With DFT-HSE06, we obtain for FeNi14Zn (Amm2) a calculated E_gap of 0.00 eV.
Calculations on SrCaZnSbAs (Cmc21) with DFT-HSE06 yield a calculated E_gap of 0.70 eV.
With DFT-HSE06, we obtain for Mg2BeCl6 (C2/c) a calculated E_gap of 6.78 eV.
With DFT-r2SCAN, we obtain for Sr2Pt3CuAl4 (P-4m2) a calculated E_gap of 0.00 eV.